First-principles data

According to r2SCAN ΔSCF on r2SCAN+rVV10 geometries, a surface Hf atom (bonded to 6 O, and to Cl of the adsorbate; 1.9 Å below the adsorbate-free surface's top heavy atom; one of 2 alike) beside intact adsorbed MoOCl4 on OH-terminated m-HfO₂(-111) (terminal OH: 2.3 nm⁻², bridging OH: 2.3 nm⁻²) (θ = 0.76 nm⁻²) (remark: its lab check passed, but had no case like this; partly dissociated, with a bond stretched by over 18%; a bond of the surface opens; less sure for a transition metal in a compound) has an E_B(Hf 4f7/2) − E_B(substrate Hf 4f7/2) of -0.07 eV, an initial-state component of the Hf 4f7/2 binding energy shift with respect to the substrate line of -0.07 eV and a final-state contribution to the Hf 4f7/2 core-level shift relative to the substrate peak of 0.00 eV.